Crystal & Space group & System & Theory & Result \\
\hline
CaPb2S3 & I4/mmm & - & HSE06 & calculated VBM–CBM gap 1.54 eV \\
WTiIr2O8 & No. 35 & +1% biaxial strain in the (100) plane & PBEsol & atomic volume 11.0 Å³ per atom \\